Computed values

| compound | symmetry | case | theory | result |
|---|---|---|---|---|
| Ta3Mn3Co3AlGa2 | No. 44 | - | PBEsol | Hill shear modulus 120.7 GPa; E_Hill 308.6 GPa; ω_max(Γ) of the simulation cell 349.2 1/cm; ΔH_mix relative to TaMnCoGa (F-43m) and TaMnCoAl (F-43m) -0.828 meV/atom; νH 0.279; isotropic aggregate VP 5.850 km/s |
| CdInSbS(11-20) | No. 160 | t_film = 4.4 Å | LDA | theoretical bandgap 1.80 eV |